First-principles data

According to GGA-PBEsol, PtCu (P4/mmm) has a V/N of 13 A^3/atom.
At the GGA-PBEsol level, Ga₅P₂As₂Sb (R3m) shows a Hill shear modulus of 40.39 GPa, a Hill-averaged Young's modulus of 101.3 GPa, a single-crystal elastic constant C11 of 127.2 GPa, a single-crystal elastic constant C12 of 44.04 GPa, a single-crystal elastic constant C13 of 33.71 GPa and a single-crystal elastic constant C33 of 141.4 GPa.
At the r2SCAN meta-GGA level, WRh₂Ni (I4/mmm) shows a DOS near EF (about ±0.2 eV) of 0.883 states/eV per atom and an average electron speed at the Fermi level of 3.283 10⁵ m/s.
At the rVV10+SOC level, CuAgBr₂Cl₂ (C2) (remark: not the ground state) shows a magnetic moment of 0.1 μ_B/atom.
At the DFT-LDA level, Sn₃GeS₂Se₆ (P3m1) ((0001) plane strained biaxially by +0.8%) shows a V/N of 23 A^3/atom.
At the r2SCAN+SOC level, In₄N₂PAs (I4̄) shows a theoretical band gap of 0.0 eV.
According to GGA-PBEsol, ScTiP (P4/nmm) has a ρ0λ within the basal plane of 9.428 10⁻¹⁶ Ω m², an out-of-plane (c-axis) ρλ product of 18.77 10⁻¹⁶ Ω m², a VRH Poisson's ratio of 0.262, a longitudinal wave speed cL in a polycrystal of 7.325 km s⁻¹, a vt (polycrystal) of 4.159 km s⁻¹ and an elastic Debye temperature θD of 544.8 K.
According to PET-OMat-S (machine-learned potential), BaIn₂Ga₂ (I4/mmm) (at 6 gigapascals) has a V/N of 24 A^3/atom.
At the HSE06+D3(BJ) level, Sc₂GeSe₄ (R3̄m) shows a lowest q = 0 optical phonon frequency ν_opt (minus sign if imaginary) of -32.58 cm-1.
According to r2SCAN meta-GGA, BeZn₃Te₄ (I4̄2m) ((001) plane strained biaxially by -1%) has a strain perpendicular to the (001) plane of 1.002 %.
At the DFT-LDA level, In2Si2O7 (C2/m) (remark: doubtful: it includes the strain energy of another functional's geometry) shows an E_f of -2.6 eV per atom.
At the r2SCAN-L level, CsCl-type NiMn (+1.5% uniaxial deformation along [111]) shows a magnetic moment of 2.3 μ_B/atom.